crystal, space group, theory, largest lasting moment of a d shell in the paramagnet [μB], largest instantaneous moment of a d shell [μB], mass enhancement of the quasiparticles
orthorhombic CoNi5, Cmmm, PBEsol+DMFT, 1.325, 1.765, 2.569